transition-state theory on optB88-vdW//r2SCAN+rVV10 predicts that bis(cyclopentadienyl)dimethylhafnium adsorbed on a full inhibitor layer of butanethiol (bound by BuSH → C4H9S* + ½ H2; 6.1 per nm²) on bare W(110) (1.48 nm² cell, gas at 10 Pa) (remark: not checked against measurements; with estimated vibrations) has a log10 of the equilibrium fractional coverage by the intact molecule, ignoring reactions (250 °C) of -9.1. transition-state theory on rev-vdW-DF2//r2SCAN+rVV10 predicts that H2 adsorbed on TiN(111), with a full layer of O in the places of the next N, and H on one O in three, carrying the product of O-H* + MoCp2H2 → O-MoH(C5H5)2* + H2 (0.93 nm² surface unit cell, gas-phase pressure of 10 Pa) (remark: not checked against measurements; the precursor's own reaction is doubtful; the reference surface relaxed to a lower form) has a log10 of the equilibrium fractional coverage by the intact molecule, ignoring reactions (250 °C) of -7.9. transition-state theory on r2SCAN+rVV10 predicts that H2O adsorbed on a full inhibitor layer of butanoic acid (bound by nPrCOOH + OH* → C4H7O2* + H2O; 3.4 per nm²) on amorphous SiO2 with 4.1 OH per nm² (1.45 nm² cell, gas at 10 Pa) (remark: this method missed its lab check on layers' densities and losses; one patch of a glass that a learned potential made; the slab has a lower form) has a log10 of the equilibrium fractional coverage by the intact molecule, ignoring reactions (250 °C) of -6.9. transition-state theory on rev-vdW-DF2//r2SCAN+rVV10 gives HfCl4 adsorbed on a full inhibitor layer of 1-hexene (bound by BuCHCH2 → C6H11* + ½ H2; 2.7 per nm²), less one molecule per cell, on bare copper(111) (1.48 nm² surface unit cell, gas-phase pressure of 10 Pa) (remark: not checked against measurements; the inhibitors move aside, over an unknown barrier; with estimated vibrations) a log10 of the equilibrium fractional coverage by the intact molecule, ignoring reactions (250 °C) of -2.1. transition-state theory on HSE06-D3(BJ)//r2SCAN+rVV10 gives tricarbonyl(trimethylenemethane)ruthenium adsorbed on a full inhibitor layer of butanethiol (bound by BuSH + OH* → C4H9S* + H2O; 4.1 per nm²) on OH-terminated a-MoO₃ (4.1 OH/nm²) as a model for molybdenum native oxide (1.46 nm² surface unit cell, gas-phase pressure of 10 Pa) (remark: not checked against measurements; one patch of a glass that a learned potential made; with estimated vibrations) a log10 of the equilibrium fractional coverage by the intact molecule, ignoring reactions (250 °C) of -7.2. transition-state theory on r2SCAN+rVV10 gives bis(ethylbenzene)molybdenum adsorbed on a-HfO₂ slab with 6.7 surface OH per nm² (1.19 nm² surface unit cell, gas-phase pressure of 10 Pa) (remark: not checked against measurements; crowded by its periodic images; one patch of a glass that a learned potential made) a log10 of the equilibrium fractional coverage by the intact molecule, ignoring reactions (250 °C) of -1.4. transition-state theory on optB88-vdW//r2SCAN+rVV10 gives H2O adsorbed on a full inhibitor layer of butyl(dimethylamino)dimethylsilane (bound by SiMe2(nBu)(NMe2) → SiC8H20N* + ½ H2; 1.9 per nm²) on bare ruthenium(0001) (1.57 nm² surface unit cell, gas-phase pressure of 10 Pa) (remark: r2SCAN+rVV10 missed its lab check on layers' densities and losses) a log10 of the equilibrium fractional coverage by the intact molecule, ignoring reactions (250 °C) of -8.7. transition-state theory on r2SCAN+rVV10 gives H2 adsorbed on a full inhibitor layer of 2,2,6,6-tetramethyl-3,5-heptanedione (enol) (bound by Hthd → C11H19O2* + ½ H2; 1.3 per nm²) on bare molybdenum(110) (1.54 nm² surface unit cell, gas-phase pressure of 10 Pa) (remark: this method missed its lab check on layers' densities and losses; a bond of the adsorbed molecule is much longer than in the gas) a log10 of the equilibrium fractional coverage by the intact molecule, ignoring reactions (250 °C) of -5.0.